With r2SCAN+rVV10, we obtain for the (10-2) surface of C14H10Li2O6 (P21/c) (ending in H over H and 2 C, from the bulk band edges) an E_vac − E_VBM of 5.2 eV.
With HSE06 hybrid DFT, we obtain for the ordered Hg0.5Cd0.25Zn0.25S (001) surface (I-42m) (half a layer of Hg termination above 2 S, from the bulk band edges) an E_vac − E_VBM of 6.1 eV.
Calculations on the NiSnF6 (01-12) surface (R-3) (half a layer of F termination above 2 F and NiSn, from the bulk band edges) with r2SCAN+U yield an E_vac − E_VBM of 9.9 eV.
With r2SCAN+rVV10, we obtain for the (112) surface of Ag2ZnSiTe4 (I-4) (ending in Te over Ag2ZnSi, from the bulk band edges) an E_vac − E_VBM of 5.9 eV.
Calculations on the Sr2MnTeO6 (121) surface (I4/m) (half a layer of Te termination above SrO, from the bulk band edges) with r2SCAN+U yield an E_vac − E_VBM of 3.7 eV.
With HSE06 hybrid DFT, we obtain for the ordered SiSe1.5S0.5 (20-1) surface (Cm) (Se termination above S, from the bulk band edges) an E_vac − E_VBM of 6.3 eV.
With r2SCAN+rVV10, we obtain for the SnGeS3 (100) surface (P21/c) (S termination above Ge, from the bulk band edges) an E_vac − E_VBM of 5.6 eV.
With HSE06 hybrid DFT, we obtain for the Rb3BAs2 (110) surface (C2/c) (RbAs termination above Rb, from the bulk band edges) an E_vac − E_VBM of 3.2 eV.
Calculations on the (001) surface of BaSc2(SeO3)4 (P-1) (ending in half a plane of BaSc over 2 O, from the bulk band edges) with r2SCAN meta-GGA yield an E_vac − E_VBM of 5.9 eV.
With r2SCAN+rVV10, we obtain for the AgIn3As2S2 (112) surface (P-4m2) (S (out of AsS) termination above In, As (out of AsS) and AgIn, from the bulk band edges) an E_vac − E_VBM of 5.7 eV.
With r2SCAN meta-GGA, we obtain for the Ba2(O2)F2 (110) surface (C2/m) (BaF termination above O, from the bulk band edges) an E_vac − E_VBM of 2.8 eV.
With r2SCAN meta-GGA, we obtain for the orthorhombic AgInS2 (010) surface (AgInS2 termination above AgInS2, from the bulk band edges) an E_vac − E_VBM of 6.0 eV.